First-principles data

- diamond (C), substitutional tin dopant adjacent to a substitutional oxygen dopant (Sn_{C}–O_{C}), -1 charge state, S = 1/2, symmetry close to C1: PBEsol on HSE06 geometries total net spin on carbon atoms 0.90 electrons, total net spin on oxygen atoms 0.09 electrons, total net spin on tin atoms 0.01 electrons
- α-cristobalite SiO2(101) with 4.9 single silanols per nm², reaction O-SnBr3* + H2O → O-SnBr2(OH)* + HBr (co-reactant's ligand exchange; following O-H* + SnBr4 → O-SnBr3* + HBr; the grafted Sn is bonded to one O of the surface), 1.63 nm² cell: r2SCAN+rVV10 change in zero-point energy from the adsorbed initial state to the transition state -0.15 eV, zero-point energy of the transition state relative to that of the isolated reactants -0.01 eV, ΔZPE_ads (pre-reaction state) 0.14 eV, ΔE_ZPE of reaction, separated products minus separated reactants -0.04 eV
- alpha-Al2O3 (space group R-3c), magnesium-for-aluminum substitution adjacent to a hafnium-for-aluminum substitution (Mg_{Al}–Hf_{Al}), charge +1, spin 1/2, about C1 symmetry, nucleus: Al with 6 O at 1.85 to 1.95 Å, 3.28 Å from the atom with the most spin: r2SCAN on HSE06 geometries atomic spin population (Voronoi partitioning) -0.001 electrons
- ZnEt2 adsorbed on bare RuO2(110), coverage 0.85 per nm², intact: vdW-DF2 (remark: the same calculation in r2SCAN+rVV10 missed its lab check; at best metastable, as a reacted form is lower in r2SCAN+rVV10) energy of adsorption, negative when adsorption is favorable -0.95 eV
- bare β-Si3N4(0001), Al atom (bonded to 3 N of the surface) of reacted AlEt3 (split into Al (on N) and 3 × C2H5 (on Si)), coverage 0.67 per nm²: PBEsol ΔSCF on r2SCAN+rVV10 geometries (remark: not checked against measurements; the surface is metastable, as it has a lower form; other products may be lower) Al 2p3/2 binding energy shift with respect to Al bound to 3 C in gas-phase triethylaluminum 1.21 eV
- gas-phase reaction SnH2Cl2 + H2 → SnH3Cl + HCl: transition-state theory with Eckart tunneling on PW6B95-D3(BJ)//ωB97X-D3(BJ) (remark: the same calculation in ωB97M-V missed its lab check on rates) base-10 logarithm of the limiting high-pressure rate constant k∞ in cm³ molecule⁻¹ s⁻¹ at 100 °C -35.7, base-10 logarithm of the limiting high-pressure rate constant k∞ in cm³ molecule⁻¹ s⁻¹ at 200 °C -30.7, base-10 logarithm of the limiting high-pressure rate constant k∞ in cm³ molecule⁻¹ s⁻¹ at 300 °C -27.4, base-10 logarithm of the limiting high-pressure rate constant k∞ in cm³ molecule⁻¹ s⁻¹ at 400 °C -25.0
- a (111) superlattice of rock-salt MgO and BeO, 4 and 2 cation planes in turn, stress-free, space group P21/m, pseudocubic axes a ≤ b ≤ c, single domain at 0 K and fixed strain: DFT-LDA (remark: not checked against measurements; r2SCAN+rVV10 misses the rise in permittivity seen in real (Be,Mg)O films) out-of-plane dielectric constant between fields of ±1 MV/cm 7.90, change in cross-plane polarization from 0 to 1 MV/cm 0.61 μC cm⁻², volumetric energy density on charging to 1 MV cm⁻¹ perpendicular to the layer planes 0.31 J/cm³
- AlN, zirconium-for-aluminum substitution adjacent to an yttrium-for-aluminum substitution (Zr_{Al}–Y_{Al}), charge -1, spin 1, about Cs symmetry, nucleus: Al with 4 N at 1.83 to 1.90 Å, 3.2 Å from the atom with the most spin, mean of 2 alike: HSE (remark: sensitive to the k-mesh; the isotropic part lacks core polarization) smallest-magnitude principal component of A(²⁷Al) 12.1 MHz, intermediate-magnitude principal value of the ²⁷Al hyperfine tensor 12.8 MHz, principal ²⁷Al hyperfine coupling of largest magnitude 15.0 MHz